| Formula | Space group | Method | Remark | net spin moment [μB per atom] |
|---|---|---|---|---|
| CrNi3 | Pmmm | DFT (r2SCAN) | doubtful | 0.89 |